[DFT-PBEsol] Ni (Fm-3m), in tension along [111], other stresses relaxed: lateral strain ε_lat normal to the plane containing the load axis and [1-10] at 1% longitudinal tensile strain = -0.2 %, lateral strain ε_lat normal to the plane containing the load axis and [1-10] at 2.5% longitudinal tensile strain = -0.5 %, lateral strain ε_lat normal to the plane containing the load axis and [1-10] at 5% longitudinal tensile strain = -1.0 %, lateral strain ε_lat normal to the plane containing the load axis and [1-10] at 7.5% longitudinal tensile strain = -1.3 %, lateral strain ε_lat normal to the plane containing the load axis and [1-10] at 10% longitudinal tensile strain = -1.7 %, lateral strain ε_lat normal to the plane containing the load axis and [1-10] at 12.5% longitudinal tensile strain = -1.9 %
[PBEsol ΔSCF on r²SCAN+rVV10 geometries] Si(100)-(2×1), with one F on each dimer atom, N atom (in C2H8NSi; bonded to 2 C and Si) of reacted SiH3(NMe2) (split into C2H8FNSi (with F from the slab, with no bond to the surface) and H (on Si)), coverage 0.85 per nm² (remark: not checked against measurements; other products may be lower): core-level N 1s binding-energy shift (relative to N bonded to 2 C and Si in gaseous SiH3(NMe2)) = -0.02 eV
[DFT-r2SCAN] w-aluminum nitride, zirconium-for-aluminum substitution neighboring a zirconium-for-aluminum substitution, defect charge of -2: Bader effective charge of an individual N atom at a distance of 1.7 Å from the defect center = -2.16 e, Bader effective charge of an individual N atom at a distance of 2.0 Å from the defect center = -2.36 e, Bader effective charge of an individual Al atom at a distance of 2.6 Å from the defect center = 2.38 e, Bader effective charge of an individual Al atom at a distance of 2.7 Å from the defect center = 2.38 e, avg. Bader charge (2 N sites, 2.9 Å from defect center) = -2.32 e, avg. Bader charge (2 N sites, 3.0 Å from defect center) = -2.30 e
[HSE06 ΔSCF on r²SCAN geometries] amorphous indium-gallium oxide (1:1 In:Ga), Ga atom (neighbours O at 1.81, 1.82 and 1.83 Å; H at 1.74 Å; nearest metal Ga at 2.90 Å; 1.74 Å from the defect) at an O vacancy holding one H (charge +1; as H on metal; the missing O was bonded to 1 In and 2 Ga; nearest metals Ga at 1.9 Å, Ga at 1.9 Å, In at 2.4 Å, In at 3.4 Å and Ga at 3.5 Å) (remark: not checked against measurements; a learned potential made the glass; without the cell's charged background, about 0.2 eV higher per unit of positive charge): Ga 2p core-level shift (CLS) from the mean Ga binding energy in the pristine film = 0.45 eV
[DFT-HSE06] rutile GeO2 (P42/mnm), Tc on Ge's site, in its lowest form at each charge (remark: the supercell may bias an open shell's anisotropy; not checked against measurements): change in defect formation energy at -1.5% volumetric strain under hydrostatic deformation, charge state +2, Fermi level at the VBM = 115 meV, change in defect formation energy at +1.5% volumetric strain under hydrostatic deformation, charge state +2, Fermi level at the VBM = -114 meV, change in defect formation energy at -2% biaxial strain in the (001) plane for charge state +2, with the Fermi level at the VBM = 116 meV, change in defect formation energy at +2% biaxial strain in the (001) plane for charge state +2, with the Fermi level at the VBM = -168 meV, ΔEf (q = +2, EF = E_VBM) at -1% strain under uniaxial stress along [100] = 5 meV, ΔEf (q = +2, EF = E_VBM) at +1% strain under uniaxial stress along [100] = -34 meV
[r²SCAN+rVV10//rev-vdW-DF2] the reaction H2* → 2 H* on Al/Sc-terminated Al3Sc(111) precovered with 4.3 N(CH3)2 per nm², 1.16 nm² cell (remark: the same calculation in rev-vdW-DF2 missed its lab check on clean surfaces' barriers; it binds differently on the clean surface): ΔEa,app (covered − clean), with gas-phase reference states = 0.02 eV
[optB88-vdW//rev-vdW-DF2] the reaction cyclo[CH(SiI2)CHCHCHCH]* → cyclo[CH(SiI)CHCHCHCH]* + I* on Mo/Si-terminated tetragonal MoSi2(110) (remark: the same calculation in rev-vdW-DF2 missed its lab check; the saddle has no imaginary mode on a rigid slab): activation energy (Ea) relative to the adsorbed reactant state = 0.53 eV
[DFT-r2SCAN] amorphous In2O3, O atom (bonded to 3 In; to 4 In without the defect; 3.60 Å from the defect) at interstitial H (charge -1; as a hydroxyl; nearest metals In at 2.6 Å, In at 2.7 Å, In at 2.7 Å, In at 2.8 Å and In at 2.9 Å) (remark: such values missed their lab check; a learned potential made the glass; it may ionize in a larger cell; metals trap two of the electrons, and in HSE06 such forms are almost never as stable as charge +1; includes a lasting rearrangement of the glass): ¹⁷O C_Q = -4.88 MHz, EFG asymmetry parameter η = 0.76
[HSE06-D3//r²SCAN+rVV10] MoF6 adsorbed on fluorinated bixbyite Y2O3(111), with 3.1 bridging F per nm², coverage 0.52 per nm², intact (remark: not checked against measurements; partly dissociated, with a bond stretched by over 18%; a bond of the surface opens): ΔE_ads (negative means binding) = -2.98 eV
[PBEsol on r²SCAN geometries] Re atom occupying an Ta site in amorphous TaC, sample mean, one value per site (remark: not checked against measurements; a learned potential made the glass): substitutional defect formation energy (bulk Re and bulk Ta reservoirs) = 1.53 eV
[DFT-HSE06] hafnon (hafnium silicate), copper-for-hafnium substitution, spin state with total moment 3 μB for defect charge 0 and 2 μB for defect charge -1 (remark: the same atoms are lower as another defect; the spin is unsure): mass-weighted atomic displacement between the relaxed 0 and -1 charge states = 2.50 amu^½ Å, maximum atomic displacement between charge states 0 and -1 = 0.13 angstrom
[LAK with a full core hole on r²SCAN geometries] amorphous indium-zinc oxide (5:1 In:Zn), O atom (of those within 4 Å) whose 1s level changes most at an O vacancy (charge 0) (remark: such values missed their lab check; a learned potential made the glass; most sites may ionize in a larger cell; some sites aren't minima in HSE06; some sites include a lasting rearrangement of the glass): ⟨ΔE_centroid⟩ (O K-edge XAS, same atom with defect minus without, mean over the 8 sites bonded to 3 In and 1 Zn) = -0.02 eV, O K-edge XANES centre-of-gravity shift relative to the defect-free host at the same atom, averaged over the 4 sites coordinated by 4 In = -0.31 eV
[r²SCAN+rVV10] arsenic triselenide (As2Se3) (C2/m), rhenium-for-arsenic substitution, 4i Wyckoff site, 6 Se neighbours, mean distance 2.68 Å (remark: the spin is unsure): number of singly occupied orbitals in the +2 charge state = 2, number of singly occupied orbitals in the +1 charge state = 3, number of singly occupied orbitals in the -1 charge state = 1, Re site-projected magnetic moment inside the PAW augmentation sphere, defect charge +2 = 1.37 μ_B, Re site-projected magnetic moment inside the PAW augmentation sphere, defect charge +1 = 2.00 μ_B, Re site-projected magnetic moment inside the PAW augmentation sphere, defect charge -1 = 0.68 μ_B
[ωB97M-V/C-PCM//B3LYP-D4] the aqueous cleavage of the Ge-Si bond of Ge(OH)-Si at a corner of a ten-atom cage cut from silicon and capped with H, as on a (111) face, with Si elsewhere (a cluster model of SiGe) by HF, 3 further explicit waters, etchant at 1 mol/L, an alternative to the lowest path found, direct path with no adduct (remark: this method missed its lab check; rough, as a constrained structure stands in for a saddle; ωB97M-V's barriers for Ge and SiGe are far above those from measured etch rates): Gibbs free energy of activation ΔG‡ at 25 °C for the greatest climb from the reactants or any previously reached minimum = 161.2 kJ/mol
[collision-limit rate theory on PBE0-D3(BJ)//ωB97X-D3(BJ)] MoH3Cl2 + H2 → MoH4Cl + HCl (gas-phase protonolysis) (remark: the same calculation in ωB97M-V missed its lab check on rates; no saddle was found, and the real rate may be far lower): upper limit to log₁₀ k at 100 °C (high-pressure limit, k in cm³ molecule⁻¹ s⁻¹) = -27.9, upper limit to log₁₀ k at 200 °C (high-pressure limit, k in cm³ molecule⁻¹ s⁻¹) = -23.7, upper limit to log₁₀ k at 300 °C (high-pressure limit, k in cm³ molecule⁻¹ s⁻¹) = -20.9, upper limit to log₁₀ k at 400 °C (high-pressure limit, k in cm³ molecule⁻¹ s⁻¹) = -19.0
[DFT-r2SCAN] gallium nitride (GaN) (F-43m), (110) slab, Ga atom 0.23 Å beneath the outermost atom of a relaxed 1×1 slab, Ga–N-terminated on both sides, thickness 19.1 Å, interlayer spacing 1.59 Å at the cleavage plane: out-of-plane displacement Δz from the bulk site (positive outward) = -0.21 angstrom, lateral displacement relative to the bulk-terminated position = 0.21 angstrom, Bader charge = 1.53 e, closest Ga-N contact = 1.842 angstrom
[optB88-vdW on rev-vdW-DF2 geometries] pristine Ti(0001), ordered monolayer of the amine C6H7N (R-NH2 → RNH2*, R = phenyl), coverage 3.37 molecules nm⁻², 1 per surface cell (remark: this kind of calculation missed its lab check; r2SCAN+rVV10's magnetism here may be an artefact; such changes were mostly too negative; noisy by about 0.05 eV; a ring has leant over, and binds through its carbons; without spin, though the layer may be magnetic): work function shift relative to the uncoated surface = -1.94 eV
[RPBE on rescaled r²SCAN geometries] titanium carbide (TiC) (Fm-3m), interstitial chlorine atom, ground-state site, Cl source: HCl, by-product: H2 (remark: not checked against measurements; the lowest interstitial has a host atom off its site, which may take a high barrier to reach): solution energy E_sol excluding zero-point energy = 4.80 eV, zero-point-corrected dissolution energy (zero-point term from r²SCAN) = 4.82 eV
[HSE06 on r²SCAN+rVV10 geometries] bilayer of GaSe-type GaInSe2 (Se-Ga-In-Se from the bottom) on ZrSe2 in AbC AbbA stacking, registry given bottom first, anions in caps, strained to a shared lattice constant a (remark: not checked against measurements): calculated band-gap energy = 1.20 eV
[optB88-vdW//rev-vdW-DF2] OC(O)CHC(O)O + O → OC(O)CC(O)O + OH reaction with all species adsorbed on Pt(111) (remark: not checked against measurements): energy change of the surface reaction, each species adsorbed on its own = 0.14 eV
[harmonic transition-state theory on r²SCAN+rVV10//rev-vdW-DF2] reaction AlCpI* → Al(Cp)* + I* on Al/Rh-terminated RhAl(110) (remark: the same calculation in rev-vdW-DF2 missed its lab check on barriers; an adsorbate's ring lies on the surface, and has nearly left its metal; the barrier may be far too high, as the path may not begin at the reactant's lowest pose): log10(kf/s⁻¹) at 200 °C = 7.0, log10(kf/s⁻¹) at 300 °C = 8.3, log10(kf/s⁻¹) at 400 °C = 9.1
[HSE06+rVV10 on r²SCAN+rVV10 geometries] single Zr atom on freestanding monolayer 1H-WS2 with an O_S substitutional defect in the upper face (remark: the same calculation in r2SCAN+rVV10 missed its lab check): ETS (through-sheet penetration, free atom = 0) = -0.13 eV, ETS for penetration vs. adatom on the pristine sheet = 2.22 eV
[r²SCAN+rVV10] hydroxylated wurtzite ZnO(0001) surface with 5.6 OH per nm² in bridge sites, surface O atom (bonded to H and 2 Zn; 0.2 Å above the adsorbate-free surface's top heavy atom) beside intact adsorbed EtSH, adsorption density 0.92 nm⁻² (remark: the slab has an unscreened polarization field; at best metastable, as a reacted form is lower; a bond of the surface opens): d(O–H) = 0.96 angstrom, shortest O-Zn bond distance = 2.04 angstrom, largest bonded O–Zn distance = 2.11 angstrom
[HSE06 on r²SCAN geometries] amorphous In-Ga-Zn oxide (In:Ga:Zn = 1:1:4), Zn atom (bonded to 3 O and 1 H; to 4 O without the defect; 1.67 Å from the defect) at an O vacancy holding two H (charge 0; as two H on metals; the missing O was bonded to 2 In and 2 Zn; nearest metals In at 2.0 Å, Zn at 2.1 Å, Zn at 2.2 Å, In at 2.9 Å and Ga at 3.1 Å) (remark: such values missed their lab check; a learned potential made the glass): zinc-67 quadrupolar coupling C_Q = 28.8 MHz